crystal & case & method & remark & shortest O–Hf bond [angstrom] & longest O–Hf bond length [angstrom] & bond length between surface O and adsorbate C [angstrom] \\
\hline
bare (001) surface of monoclinic HfO$_2$ & surface O atom (bonded to 2 Hf, and to C of the adsorbate; level with the adsorbate-free surface's top heavy atom) beside intact adsorbed HCOOH, at a coverage of 0.95/nm² & r²SCAN+rVV10 & the surface is metastable, as it has a lower form; at best metastable, as a reacted form is lower; a bond of the surface opens & 2.12 & 2.22 & 1.40 \\